Calculated properties

r²SCAN predicts that a H interstitial defect in norbergite-type Al₃BO₆ has a binding energy of one added H atom of -3.83 eV, a volume that one added H atom takes up of 3.1 Å³ and a change of the cell's net moment with one H atom added of 1 μB.